## Cs$_{2}$ZnTe$_{2}$ [Ibam, no. 72]
DFT-r2SCAN results
modulus of rigidity (G): 6 GPa
Young's modulus of elasticity: 16 GPa

## LiMg14AlO16 [Pmmm]
DFT-r2SCAN results
enthalpy of formation: -2.95 eV per atom

## AcMnO$_{3}$ [Pm-3m, no. 221]
DFT-r2SCAN results
particle elongation (Gibbs–Wulff construction): 1
equilibrium crystal shape (ECS) flatness: 1
average surface energy γ$_{avg}$ of the Wulff particle: 1.213 J m⁻²
E$_{f}$ of a 5 nm nanoparticle: -2.895 eV per atom
sphericity (Wulff construction): 0.92

## BiAlSe$_{3}$ [Ama2, no. 40]
r²SCAN+rVV10 results
enthalpy of formation: -0.69 eV per atom

## InSbSe [Pm]
the RPA on parting layers (on PBEsol's orbitals, with optB86b-vdW's spacing and relaxation) results
ACFDT-RPA exfoliation energy E$_{exf}$: 16.4 meV/Å^2

## Ba$_{2}$HfS$_{4}$ [I4/mmm, no. 139]
r²SCANh results
magnetic moment: 0.00 μB per atom

## Cu$_{3}$SbTe$_{4}$ [I-42m, no. 121], point defect F$_{i}$
r²SCAN+rVV10 results
single-atom fluorine binding energy in the host: 2.41 eV
volume occupied by a single inserted F atom: 3.5 Å^3
total magnetic moment of the cell with one extra F atom relative to the pristine cell: 0.00 μ_B

## SrCuTe2 [P4/nmm]
DFT-r2SCAN results
magnetic moment: 0.00 μB per atom

## cubic In$_{2}$O$_{3}$, point defect Mo$_{In}$
the study of a defect in HSE06 (with r²SCAN's lattice and size correction) results
HSE06 depth of the defect's deepest level from the nearer band edge: 1.01 eV

## Sr2Ir2O7 [Fd-3m]
DFT-r2SCAN results
enthalpy of formation: -1.71 eV per atom

## PbSn$_{3}$O$_{5}$ [P2$_{1}$, no. 4]
DFT-r2SCAN results
volume: 16.7 A^3/atom

## Ag$_{4}$CuBr$_{5}$ [R3m, no. 160]
DFT-HSE06 results
computed band gap: 1.96 eV